Computed values

Task: estimate the r2SCAN on r2SCAN+rVV10 geometries result for a 180° domain wall on the (010) plane of Pca2_1 Hf0.821Ce0.179O2 (Pbca-type wall with reversal of the tetragonal pattern, polar layer facing polar layer, one random supercell of 168 sites) (remark: not checked against measurements).
Answer: domain-wall energy -21 mJ/m² and mean barrier for the wall to move one step, held flat (with oxygen crossing the cation plane) 332 mJ/m²